1. Sc3Hf4Zr4 (0 0 1) (Immm, no. 71), d_slab = 17.4 Å: r²SCAN density of states within about 0.2 eV of the Fermi energy 1.229 states/eV per atom
2. Si5C (P-4m2, no. 115), neutral Si-site vacancy (site 3 of 6), 48-atom supercell: HSEsol (remark: doubtful) density of states within about 0.4 eV of the Fermi energy 0.099 states/eV per atom
3. InGaO3 II, Re replacing Ga, 1 out of 6: PBEsol+SOC (remark: doubtful: the moment doesn't fit the electron count, so bands are partly filled on this k-mesh) net spin magnetic moment per cell 3.364 μ_B, largest local spin magnetic moment μ_spin 2.335 μ_B, highest atom-resolved orbital moment mL in absolute value 0.091 μ_B
4. Pt2Sn5 (R-3m, no. 166): optB86b-vdW density of states within about 0.2 eV of the Fermi energy 0.387 states/eV per atom
5. Sr2Ni2As2N (C2/m, no. 12): PET-OMat-S (machine-learned potential) volume 19 Å^3/atom
6. Cd4SiGe3P4As4 (P1): HSE volume 24 Å^3/atom
7. As2Se3 (C2/m, no. 12), neutral Se-site vacancy (site 2 of 3), 30-atom supercell: rev-vdW-DF2 (remark: doubtful: the cell's symmetry or starting geometry may have kept it from a lower structure) average outward relaxation of the first-neighbor shell around the defect 0.209 Å, maximum host-atom displacement 0.555 Å
8. SnSO (Imma): r²SCAN B0 68 GPa
9. Ta3Mo5 (Im-3m, no. 229): r²SCAN+SOC density of states within about 0.4 eV of the Fermi energy 0.555 states/eV per atom
10. K2PbSeTe (P-1, no. 2), Ge replacing Pb, 1 out of 6: r²SCAN+rVV10 energy of substitution 0.5 eV
11. CsAlSe2 (0 0 1) (C2/c, no. 15), d_slab = 22.2 Å: MVS IP 5.6 eV
12. Au2In2SnBi (11-20) (R3m, no. 160), d_slab = 9.3 Å: HSE workfunction 4.2 eV